Calculated properties

With RPBE, we obtain for a 2D sheet of boron arsenide a softest optical mode frequency at q = 0 (negative if unstable) of 135.7 cm⁻¹. With PET-OMat-S (machine-learned potential), we obtain for CrCuKN₂ (P4̄m2) a softest optical mode frequency at q = 0 (negative if unstable) of 76.36 cm⁻¹. Calculations on Au₇Pt (Fm3̄m) with EAM (force field) yield a softest optical mode frequency at q = 0 (negative if unstable) of 46.36 cm⁻¹. Calculations on Be₄Se₃S (P4̄3m) (-1% (111) biaxial strain) with GGA-PBE yield a softest optical mode frequency at q = 0 (negative if unstable) of 142.5 cm⁻¹ and an average high-frequency dielectric constant of 5.858. Calculations on Ti₂LaKO₆ (Pmm2) with SevenNet-0 (machine-learned potential) yield a softest optical mode frequency at q = 0 (negative if unstable) of 70.28 cm⁻¹. Calculations on MoTl₂O₆ (P3̄1m) with PET-OMat-S (machine-learned potential) yield a softest optical mode frequency at q = 0 (negative if unstable) of 26.47 cm⁻¹. Calculations on white tin (tin) with GGA-PBEsol yield a softest optical mode frequency at q = 0 (negative if unstable) of 42.14 cm⁻¹. Calculations on hexagonal tungsten mononitride (P6̄m2) (+1.2% (0001) biaxial strain) with GGA-PBE yield a softest optical mode frequency at q = 0 (negative if unstable) of 434.4 cm⁻¹.